Crystal & Symmetry & System & Functional & Remark & Result \\
\hline
isolated Ag atom on substrate-free 1H-WS$_2$ single layer with a through-thickness S divacancy, one S atom missing from each face at the same lateral site & - & - & rev-vdW-DF2 on r2SCAN+rVV10 geometries & the same calculation in r2SCAN+rVV10 missed its lab check & binding strength at the deepest site, measured from the isolated atom (positive if bound) 1.88 eV; transition-state energy for penetration relative to the free atom 3.19 eV; ΔE at the most stable site, relative to an adatom on the defect-free sheet -1.31 eV; energy at the through-sheet saddle point with respect to an adatom on the defect-free sheet 3.77 eV \\
Ru & P6$_3$/mmc & N–N interstitial–interstitial complex, 96-site supercell, 2.58 Å apart, sharing 3 host neighbours, each N beside 6 Ru & RPBE on rescaled r2SCAN geometries & not checked against measurements & pair binding energy (positive when binding is favorable) -0.281 eV \\
adsorbed SiH$_2$I$_2$ on clean CoSi$_2$(111) with a Si–Co–Si triple layer as the outermost layer & - & coverage 0.91 per nm², intact & rev-vdW-DF2 & at best metastable, as a reacted form is lower in r2SCAN+rVV10 & shortest bond from adsorbate I to surface Co 2.70 angstrom \\
BH$_3$* dissociation to BH$_2$* + H* on Cl/Mo(110) with 5.3 Cl atoms/nm² & - & 1.12 nm² cell & optB88-vdW//rev-vdW-DF2 & not checked against measurements; the layer rearranges into a higher form than its reference, and a lower one may exist & ΔE$_r$ (each adsorbed species calculated separately) -0.26 eV \\
gas-phase dissociation EtPO3H2⁺ → CH2P(O)(OH)2⁺ (rearranged) + CH3 & - & parent molecule: ethylphosphonic acid & ωB97M-V//ωB97X-D3(BJ) & not checked against measurements & energy change on dissociation at 0 K 1.99 eV \\
N_O in amorphous In-Ga-Zn-O (In:Ga:Zn = 1:3:2) & - & at an O site originally bonded to Ga at 1.86 Å, Ga at 1.89 Å, In at 2.19 Å, Fermi level at the conduction band minimum, against ½N2 and ½O2 & DD-PBE0 & a learned potential made the glass; not checked against measurements, and a related check on crystals missed; one site in one model & formation energy of the defect in the -1 charge state 2.94 eV \\
alpha-Al$_2$O$_3$ & R-3c & substitutional La impurity at the Al site, neutral, La relaxed off the site, 1e20 defects/cm³ & r2SCAN + T-matrix and Boltzmann transport & this method missed its lab check & average phonon-defect relaxation rate 1/τ at 2 THz, force-constant change only 0.57 ns⁻¹; average phonon-defect relaxation rate 1/τ at 3 THz, force-constant change only 3.0 ns⁻¹; average phonon-defect relaxation rate 1/τ at 4 THz, force-constant change only 11 ns⁻¹; average phonon-defect relaxation rate 1/τ at 6 THz, force-constant change only 110 ns⁻¹; average phonon-defect relaxation rate 1/τ at 8 THz, force-constant change only 170 ns⁻¹; average phonon-defect relaxation rate 1/τ at 12 THz, force-constant change only 220 ns⁻¹ \\
anatase TiO2 & I41/amd & Br on O's site & HSE06 & a further charge may be stable; this method missed its lab check & maximum stable charge state, q$_{max}$ 7 e; lower limit of the stable charge states 0.00 e \\
InGaZnO$_4$ in the amorphous phase & - & O atom (bonded to 2 In and 2 Zn; 2.94 Å from the defect) at an O vacancy (charge 0; the missing O was bonded to 1 In, 1 Ga and 1 Zn; nearest metals In at 1.8 Å, Zn at 1.9 Å, Ga at 2.3 Å, In at 2.9 Å and In at 3.5 Å) & r2SCAN & not checked against measurements; a learned potential made the glass; with the core hole its sign may differ & O 1s binding energy shift in the initial-state approximation, relative to the O mean in the pristine film -0.46 eV; O 1s binding energy shift in the initial-state approximation, relative to the same atom without the defect 0.01 eV \\
the gas-phase dissociation CuCl(NH2)⁺ (rearranged) → Cu(NH2)⁺ + Cl & - & - & ωB97M-V//ωB97X-D3(BJ) & not checked against measurements; the double hybrid and the other functionals disagree & energy change on dissociation at 0 K 2.34 eV \\
gas-phase dissociative ionization e⁻ + TaCl(OEt) → TaCl + OEt⁺ (rearranged) + 2 e⁻ & - & - & CCSD(T)//ωB97X-D3(BJ) & not checked against measurements; a ground state's spin is unsure & thermodynamic threshold energy at 0 K 11.79 eV \\
SnCl + Cl channel of gas-phase SnCl$_2$ dissociation & - & - & r2SCAN-D4//ωB97X-D3(BJ) & not checked against measurements & BDE(0 K) 3.97 eV \\
the gas-phase dissociative ionization e⁻ + CoCl2Br → CoClBr + Cl⁺ + 2 e⁻ & - & - & B2GP-PLYP-D3(BJ)//ωB97X-D3(BJ) & not checked against measurements & thermodynamic threshold energy at 0 K 14.60 eV \\
gas-phase reaction LaCl3(thf) → LaCl3 + THF & - & thf: tetrahydrofuran & a collision-limit estimate on ωB97M-V//PBE0-D3(BJ) & not checked against measurements & log10 of an upper bound on the high-pressure rate constant in s⁻¹ at 200 °C 4.1; log10 of an upper bound on the high-pressure rate constant in s⁻¹ at 300 °C 6.6; log10 of an upper bound on the high-pressure rate constant in s⁻¹ at 400 °C 8.4 \\
amorphous In-Ga-Zn oxide (In:Ga:Zn = 3:1:1) & - & O atom (bonded to 3 In and 1 Zn; 3.53 Å from the defect) at an O vacancy (charge 0; the missing O was bonded to 3 In and 1 Ga; nearest metals In at 2.1 Å, In at 2.1 Å, Ga at 2.2 Å, In at 2.4 Å and In at 2.6 Å) & r2SCAN & such values missed their lab check; a learned potential made the glass; it may ionize in a larger cell & ¹⁷O quadrupolar coupling constant C_Q 2.53 MHz; quadrupolar asymmetry parameter η$_Q$ 0.73 \\
polar Pca2₁ phase of ZrO$_2$ with 3.12 cat.% Zn and 3.12 cat.% W & - & stress-free, one quasi-random Zr30ZnWO64 cell & LDA & not checked against measurements & a lattice parameter 5.207 angstrom; b lattice parameter 5.007 angstrom; unit-cell dimension along the c axis 5.025 angstrom \\
bare Si(100), with buckled dimers (p(2×2)) & - & recoil ejection of Si from the surface, kick 50° from the outward normal at a random open azimuth to the Si atom, which has 3 Si-Si bonds to the surface and is outermost, 1.18 nm² cell at 0 K, one trajectory after a recoil of 14.27 eV & r2SCAN molecular dynamics & - & displacement of Si along the outward surface normal after 8.31 fs 0.52 angstrom; displacement of Si along the outward surface normal after 17.1 fs 1.04 angstrom; displacement of Si along the outward surface normal after 26.47 fs 1.53 angstrom; displacement of Si along the outward surface normal after 37.39 fs 2.02 angstrom; displacement of Si along the outward surface normal after 50.84 fs 2.52 angstrom; displacement of Si along the outward surface normal after 69.37 fs 3.02 angstrom \\
uptake of one C$_5$H$_9$NO$_2$ molecule by [Ti(OH)$_4$(H$_2$O)$_2$](aq) to produce [Ti(C$_5$H$_8$NO$_2$)(OH)$_3$(H$_2$O)](aq) with loss of 2 H$_2$O & - & ligand, in any protonation state: L-prolinate & ωB97M-V/SMD//B3LYP-D4 with no outer waters & not checked against measurements, and ωB97M-V/SMD's mean absolute error on binding constants is 8.1 log units & log_10 K (25 °C) 7.2; ΔG° of reaction at 25 °C -41.3 kJ mol⁻¹ \\
an isolated pair of neutral Li and Ag atoms & - & lowest electronic state found, relative to the separate atoms & scalar-relativistic PBE0 & not checked against measurements & interaction potential at an internuclear distance of 0.8 Å 69.04 eV; interaction potential at an internuclear distance of 0.9 Å 43.33 eV; interaction potential at an internuclear distance of 1 Å 27.18 eV; interaction potential at an internuclear distance of 1.1 Å 17.11 eV; interaction potential at an internuclear distance of 1.2 Å 10.79 eV; interaction potential at an internuclear distance of 1.3 Å 6.745 eV \\
M-phase (P21/c) Hf$_{0.5}$Zr$_{0.5}$O$_2$ (110) film with 8 layers of metal ions and vacuum on both sides & - & Hf and Zr in alternate planes, in-plane lattice relaxed, with areas as cut, bare & HSE06 on r2SCAN+rVV10 geometries & not checked against measurements; the k-mesh can miss a band edge & IP (average of both sides) 6.76 eV; E$_{ea}$ averaged over the two sides 1.56 eV; calculated energy band gap (counting any surface states) 5.21 eV \\
H/4H-SiC(0001) at a coverage of one H on every surface Si site & - & etch step (*C)3SiF + HF(g) → (*C)2SiF2 + *CH (HF breaking the Si-C back bond), 0.98 nm² cell & HSE06-D3(BJ)//r2SCAN+rVV10 & r2SCAN+rVV10 missed its lab check on barriers; on the hexagonally stacked one of this polytype's two terraces & activation energy from the adsorbed state 2.67 eV; relative TS energy (separated reactants = 0) 2.43 eV; reverse activation energy 1.50 eV \\
HfO$_2$/Si(001) & - & O atom (bonded to 2 Si at 1.66 to 1.67 Å with an angle of 141°; 0.1 Å into the amorphous HfO2 from the interface) in a stack & PBEsol ΔSCF on HSE06 geometries & atoms' shifts narrowly missed their lab check; one small model of the interface & O 1s chemical shift from the average binding energy in the bulk-like region of the amorphous HfO$_2$ 0.89 eV; initial-state component of the oxygen 1s chemical shift from the mean peak position inside the amorphous HfO$_2$ 0.81 eV; final-state (relaxation) component of the O 1s chemical shift referenced to the mean peak position inside the amorphous HfO$_2$ 0.08 eV \\
GaAs (F-43m) with Si on 1.56% of the Ga sites (3.4×10²⁰ cm⁻³) & - & periodic array of neutral dopants, at the undoped r2SCAN lattice, no spin-orbit coupling & r2SCAN & not checked against measurements; the sampled k-points may miss some valleys & electron Fermi energy (E$_F$ − E$_c$) with the donors replaced by host atoms and their electrons compensated by jellium 0.623 eV \\
a shorted capacitor of tetragonal (P4mm) PbTiO3 (001) between RuO2-ended SrRuO3(001) electrodes & - & 21 cation planes thick, ending in PbO, cubic perovskite SrRuO3 strained to fit the film, abrupt single-domain model, planes counted from the interface that the polarization points away from & r2SCAN+rVV10 & not checked against measurements & mean QTAIM charge of the cations in cation plane 7 1.43 e; mean QTAIM charge of the cations in cation plane 8 2.30 e; mean QTAIM charge of the cations in cation plane 9 1.43 e; mean QTAIM charge of the cations in cation plane 10 2.30 e; mean QTAIM charge of the cations in cation plane 11 1.43 e; mean QTAIM charge of the cations in cation plane 12 2.30 e \\
2×1-reconstructed Si(001), otherwise H-terminated & - & reaction SiCl4(g) → SiCl3* + Cl* (dissociative adsorption) at the two atoms of one dimer (bare Ge and bare Ge), 2.36 nm² cell & transition-state theory on r2SCAN+rVV10 & this method missed its lab check on barriers & log10 of the rate constant in s⁻¹ from the adsorbed state at 800 °C 9.5; log10 of the rate constant in s⁻¹ from the adsorbed state at 1000 °C 9.9 \\
first transition state in the aqueous cleavage of the Hf-O bond of Hf(OH)3-OHf(OH)3 (a cluster model of HfO2) by HO2⁻ (keeping its O-O bond) & - & 3 further explicit waters, etchant at 1 mol/L, a path on which the metal first binds the new group; at this point: Hf-O forms & B3LYP-D4/C-PCM & - & Hf–O distance to the leaving group 2.163 angstrom; imaginary frequency magnitude 63 1/cm; length of the forming Hf–O bond 3.525 angstrom; bond angle between the attacking and departing groups 72 deg \\
dissociation of adsorbed CH$_2$OH into adsorbed CH$_2$ and OH on the Si-terminated TaSi$_2$(10-12) surface & - & - & harmonic transition-state theory on r2SCAN+rVV10//rev-vdW-DF2 & the same calculation in rev-vdW-DF2 missed its lab check on barriers & log₁₀ of the forward rate constant k$_f$ (s⁻¹) at 200 °C 5.0; log₁₀ of the forward rate constant k$_f$ (s⁻¹) at 300 °C 6.5; log₁₀ of the forward rate constant k$_f$ (s⁻¹) at 400 °C 7.5 \\
α-quartz SiO2 & P3221 & C on O's site next to interstitial K, charge +1, C1 symmetry & RPBE at r2SCAN's lattice & - & ⟨d(C–Si)⟩ over 2 Si neighbors of the defect C 1.825 angstrom \\
copper at the Σ7 (321)[-111] symmetric tilt grain boundary in fcc rhodium & - & substituting for Rh 1.4 Å from the boundary plane, one solute atom per 0.81 nm² & r2SCAN & this method missed its lab check & solute binding energy relative to a substitutional site in bulk Rh, negative if bound -0.12 eV \\
NiAl & Pm-3m & Li diffusion by exchange with a vacancy, on Al's site, paired with a vacancy of Al & RPBE on r2SCAN geometries & not checked against measurements & solute–vacancy binding enthalpy at 0 K (positive when the pair is bound) 0.02 eV \\
saddle point for the gas-phase SiH$_2$I$_2$ + Zn(C$_2$H$_5$)$_2$ → SiHI$_2$CH$_2$CH$_3$ + ZnH(C$_2$H$_5$) ligand-exchange reaction & - & singlet path & ωB97X-D3(BJ) & - & imaginary frequency magnitude 130 1/cm; length of the additional Si-Zn bond between the two reactants 2.46 angstrom; Mayer bond order of the additional Si–Zn bond between the two reactants 0.35; Hirshfeld partial charge summed over the first reactant's atoms -0.24 e \\
the gas-phase reaction GaMe2(NH2) → GaMe2 + NH2 & - & - & ωB97M(2)//PBE0-D3(BJ) & not checked against measurements & bond dissociation enthalpy at 298 K 397.8 kJ mol⁻¹ \\